{"formula": "Mg6SSe2Te3", "sg": "Pm", "xc": "r2SCAN", "mean electron mass [electron masses]": 0.26}
{"formula": "In2GaAlN4", "sg": "Imm2", "case": "biaxial ε∥ = +2%, (001) plane", "xc": "r2SCAN", "hole mass (harmonic mean over directions) [m_e]": 0.738, "energy relative to the unstrained cell [meV/atom]": 5.711, "mean in-plane stress, positive in tension [GPa]": 3.445}